4-layer stack of BN in Ab Bc Ca Ac stacking, bottom-up stacking notation, uppercase anions
functional: rev-vdW-DF2
remark: not checked against measurements; this method probably binds layers somewhat too strongly
interlayer binding energy per van der Waals gap: 21.07 meV Å⁻²

5-layer WSe2 with AbA BcB AbA BcB CbC stacking, bottom-up stacking notation, uppercase anions
functional: rev-vdW-DF2
remark: not checked against measurements; sensitive to the choice of valence shells
interlayer binding energy per van der Waals gap: 22.63 meV Å⁻²